Computed values

MACE-MPA-0 (machine-learned potential) run on NbAu4 in I4/m, (110) surface, 13.5 Å film finished: surface energy = 1.02 J/m^2
DFT (LDA) run on Ti2Al in Pnma, (001) surface, 12.6 Å film (remark: doubtful: it includes the strain energy of another functional's geometry) finished: surface energy = 2.23 J/m^2
DFT-HSE06 run on (11-20)-oriented ordered Cd0.5Hg0.5S surface in P3m1, No. 156, 4.1 Å film (remark: doubtful: it includes the strain energy of another functional's geometry) finished: surface energy = 0.22 J/m^2
DFT-HSE06 run on (110)-oriented Fe5Pt3PdNi surface in P4mm, No. 99, 3.8 Å film (remark: doubtful: it includes the strain energy of another functional's geometry) finished: surface energy = 1.95 J/m^2